Calculations on cubic HfIr₃ (111) deposited on cubic PaIr₃ (111) with r²SCAN+rVV10 yield a separation work of 5.79 J m-2, a smallest cross-interface atomic separation of 2.81 Å and a CPD of 0.338 eV.
With r²SCAN+rVV10, we obtain for orthorhombic Ir₂Si (100) deposited on tetragonal Ba₂PbO₄ (112) (remark: this method failed a lab check: work of separation) a separation work of 2.48 J m-2.
Calculations on CuPd (110) on top of rock salt-type NaF (001) with r²SCAN+rVV10 (remark: this method failed a lab check: a work of adhesion's change between two substrates) yield an ideal work of separation (W_sep) of 0.450 J m-2, a work of adhesion (capped at twice the metal surface energy) of 0.455 J m-2 and a contact angle θ of 140 deg.
With r²SCAN+rVV10, we obtain for cubic InP (100) deposited on cubic PbS (100) a separation work of 0.790 J m-2, a smallest cross-interface atomic separation of 2.75 Å and an interfacial dipole of 0.535 eV.
With r²SCAN+rVV10, we obtain for TiN (001) on top of Ta-terminated TaN (10−12) (tungsten carbide type) an ideal work of separation (W_sep) of 2.43 J m-2, a work of adhesion (capped at twice the metal surface energy) of 2.43 J m-2, a contact angle θ of 68.8 deg and an interfacial distance of 2.16 Å.
With r²SCAN+rVV10, we obtain for tetragonal MoSi₂ (101) deposited on hexagonal Hf (0001) a separation work of 4.36 J m-2, a smallest cross-interface atomic separation of 2.60 Å and a CPD of 0.551 eV.
Calculations on orthorhombic CaTiO₃ (001) deposited on tetragonal CuGaS₂ (110), fit 2 with r²SCAN+rVV10 yield a separation work of 1.03 J m-2, a smallest cross-interface atomic separation of 1.89 Å and an interfacial dipole of -1.35 eV.
Calculations on orthorhombic CaSnO₃ (010) deposited on cubic ZnSe (100), fit 2 with r²SCAN+rVV10 yield a separation work of 1.30 J m-2, a smallest cross-interface atomic separation of 2.04 Å and an interfacial dipole of -0.195 eV.
Calculations on Fm-3m HfO2(111) on P-3m1 Ge2Sb2Te5(0001) with r²SCAN+rVV10 yield a separation work of 0.403 J m-2, a smallest cross-interface atomic separation of 2.91 Å and an interfacial dipole of 0.283 eV.
Calculations on hexagonal Mg (0001) deposited on monoclinic CuAl (11-2), fit 2 with r²SCAN+rVV10 yield a separation work of 1.86 J m-2, a smallest cross-interface atomic separation of 2.50 Å and a CPD of -0.516 eV.
With r²SCAN+rVV10, we obtain for P4/mcc NbTe4(100) on P63/mmc Ho(10-10) a separation work of 3.29 J m-2, a smallest cross-interface atomic separation of 2.84 Å and a CPD of 1.28 eV.
Calculations on cubic Ir (100) deposited on tetragonal InGaP₂ (112) [zincblende (110)] with r²SCAN+rVV10 (remark: this method failed a lab check: work of separation) yield a separation work of 3.96 J m-2.
Calculations on cubic Cu (100) deposited on cubic SrZrO₃ (100) with r²SCAN+rVV10 (remark: this method failed a lab check: work of separation) yield a separation work of 1.36 J m-2.
Calculations on Pb (001) on top of matlockite-type LaOBr (001) with r²SCAN+rVV10 (remark: this method failed a lab check: a work of adhesion's change between two substrates) yield an ideal work of separation (W_sep) of 0.230 J m-2, a work of adhesion (capped at twice the metal surface energy) of 0.235 J m-2 and a contact angle θ of 120 deg.
With r²SCAN+rVV10, we obtain for tetragonal MgF₂ (100) deposited on cubic CaTe (100) a separation work of 0.755 J m-2, a smallest cross-interface atomic separation of 2.26 Å and an interfacial dipole of 0.407 eV.
With r²SCAN+rVV10, we obtain for cubic Ta (110) deposited on rhombohedral InSe (0001), fit 2 (remark: this method failed a lab check: work of separation) a separation work of 2.07 J m-2.
With r²SCAN+rVV10, we obtain for orthorhombic Rb₂Se₃ (110) deposited on cubic GaAs (111)B, fit 2 a separation work of 0.741 J m-2, a smallest cross-interface atomic separation of 2.37 Å and an interfacial dipole of -1.45 eV.
Calculations on tetragonal TiAlN₂ (001) [rock salt (100)] deposited on hexagonal Mg (10-10) with r²SCAN+rVV10 yield a separation work of 1.30 J m-2, a smallest cross-interface atomic separation of 2.22 Å and a CPD of -1.93 eV.
Calculations on tetragonal BAsO₄ (100) deposited on cubic InSb (110) with r²SCAN+rVV10 yield a separation work of 0.423 J m-2, a smallest cross-interface atomic separation of 2.35 Å and an interfacial dipole of 0.0773 eV.
Calculations on SiC (110) [F-43m] deposited on cubic DyNiSb (110) with r²SCAN+rVV10 yield a separation work of 2.63 J m-2, a smallest cross-interface atomic separation of 2.02 Å and an interfacial dipole of 1.37 eV.
With r²SCAN+rVV10, we obtain for Ir (001) on top of rock salt-type SrO (001) (remark: this method failed a lab check: a work of adhesion's change between two substrates) an ideal work of separation (W_sep) of 1.27 J m-2, a work of adhesion (capped at twice the metal surface energy) of 1.27 J m-2 and a contact angle θ of 130 deg.
Calculations on I4/m Ti5Te4(100) on Fd-3m LaPt2(100) with r²SCAN+rVV10 yield a separation work of 1.43 J m-2, a smallest cross-interface atomic separation of 2.52 Å and a CPD of 1.34 eV.
With r²SCAN+rVV10, we obtain for orthorhombic Co₂Si (100) deposited on monoclinic Ca₃V₂O₈ (100) (remark: this method failed a lab check: work of separation) a separation work of 1.67 J m-2.
With r²SCAN+rVV10, we obtain for cubic YPtSb (110) deposited on cubic CdTe (110) a separation work of 1.34 J m-2, a smallest cross-interface atomic separation of 2.80 Å and an interfacial dipole of -0.214 eV.